Computed values

Crystal & Symmetry & Case & Theory & Remark & Result & lab value \\
\hline
MoReSe$_{4}$ & No. 12 & 2D form, layer count 1 & PBE & - & density of states within about 0.2 eV of the Fermi level 0.422 states/eV per atom & - \\
ZrMoP$_{2}$ (010) & No. 44 & 6.8 Å slab & WC & - & density of states within about 0.2 eV of the Fermi level 0.676 states/eV per atom & - \\
C49-titanium disilicide (001) & - & 8.9 Å slab & PBEsol & - & density of states within about 0.2 eV of the Fermi level 0.347 states/eV per atom & - \\
TaMoC$_{2}$ (11$\bar{2}$0) & No. 187 & 8.9 Å slab & PBEsol & - & density of states within about 0.2 eV of the Fermi level 0.561 states/eV per atom & - \\
NaMoO2 & R-3m & (11-20) surface, 4.2 Å film & RPBE & - & density of states within about 0.2 eV of the Fermi level 0.593 states/eV per atom & - \\
C40 tantalum digermanide (0001) & - & 4.5 Å slab & PBE & - & density of states within about 0.2 eV of the Fermi level 0.601 states/eV per atom & - \\
ω-Zr & P6/mmm & (0001) surface, 8.4 Å film & r2SCAN & - & density of states within about 0.2 eV of the Fermi level 1.186 states/eV per atom & - \\
TiIrSi2 & P21/m & - & PBE & - & density of states within about 0.2 eV of the Fermi level 0.538 states/eV per atom & - \\
manganese arsenide & No. 62 & - & LDA & - & density of states within about 0.2 eV of the Fermi level 0.570 states/eV per atom; spin polarisation near the Fermi level -20.31 %; largest spin moment on one atom 1.947 μB & MnAs (NiAs type, P63/mmc): ordered moment = 2.7 μB (powder, for Mn, 293 K, magnetic form factor extrapolated to zero scattering vector, neutron diffraction) \\
rutile WO2 & P42/mnm & (001) surface, 6.8 Å film & PBE & doubtful & density of states within about 0.2 eV of the Fermi level 0.151 states/eV per atom & - \\
PtTe & No. 166 & - & rev-vdW-DF2 & - & density of states within about 0.2 eV of the Fermi level 0.487 states/eV per atom; mean Fermi velocity 7.838 10⁵ m/s & - \\
CoCuSi$_{4}$ (11$\bar{2}$0) & No. 166 & 5.8 Å slab & PBEsol & - & density of states within about 0.2 eV of the Fermi level 0.517 states/eV per atom & - \\
B20 nickel monosilicide (001) & - & 9.0 Å slab & PBEsol & - & density of states within about 0.2 eV of the Fermi level 0.337 states/eV per atom & - \\
CoWP (001) & No. 62 & 6.7 Å slab & r²SCAN+SOC & - & density of states within about 0.2 eV of the Fermi level 0.592 states/eV per atom & - \\
α-aluminum & - & - & PBE & - & density of states within about 0.2 eV of the Fermi level 0.395 states/eV per atom; mean Fermi velocity 15.07 10⁵ m/s & - \\
Hf2ZrSe3Te3 & Cm & sheet, 1 layer & PBE & - & density of states within about 0.2 eV of the Fermi level 0.173 states/eV per atom & - \\
orthorhombic ruthenium diboride (100) & - & 4.3 Å slab & PW91 & - & density of states within about 0.2 eV of the Fermi level 0.445 states/eV per atom & - \\
Ti$_{2}$NP (11$\bar{2}$0) & No. 166 & 4.8 Å slab & LDA & - & density of states within about 0.2 eV of the Fermi level 0.531 states/eV per atom & - \\
tetragonal molybdenum dioxide (100) & - & 4.7 Å slab & PBE & - & density of states within about 0.2 eV of the Fermi level 0.709 states/eV per atom; spin polarisation near the Fermi level -1.69 %; largest spin moment on one atom 1.301 μB & - \\
L12 Pt3Ni & Pm-3m & (111) surface, 9.0 Å film & PBE & not the ground state & density of states within about 0.2 eV of the Fermi level 1.705 states/eV per atom; spin polarisation near the Fermi level -44.95 %; largest spin moment on one atom 0.880 μB & - \\
ScPdSb & - & (110) film, about 9 Å thick (on the ordered crystal's own axes), with Ta for the outermost Sb & PBE & - & density of states within about 0.2 eV of the Fermi level 0.793 states/eV per atom & - \\
delta-titanium hydride (111) & No. 225 & 12.8 Å slab & PBE & - & density of states within about 0.2 eV of the Fermi level 0.717 states/eV per atom & - \\
NiCu2Al3 & P-3m1 & (10-10) surface, 3.6 Å film & PBE & - & density of states within about 0.2 eV of the Fermi level 0.479 states/eV per atom & - \\
B2 ScRu & No. 221 & - & PBEsol & - & density of states within about 0.2 eV of the Fermi level 0.988 states/eV per atom; mean Fermi velocity 4.908 10⁵ m/s & - \\